* Zr6FeCo (Amm2): r²SCAN zirconium 4d occupation number per atom 3.1, Zr 4d-band center vs. E_F (occupied states) -1.60 eV, iron 3d occupation number per atom 6.9, Fe 3d-band center vs. E_F (occupied states) -1.96 eV, cobalt 3d occupation number per atom 7.9, Co 3d-band center vs. E_F (occupied states) -2.16 eV
* MgPt3(SO4)6 (R3): r²SCAN platinum 5d occupation number per atom 7.9, occupied Pt 5d band centre relative to the VBM -3.73 eV, sulfur 3p occupation number per atom 1.2, occupied S 3p band centre relative to the VBM -7.99 eV, oxygen 2p occupation number per atom 4.8, occupied O 2p band centre relative to the VBM -4.89 eV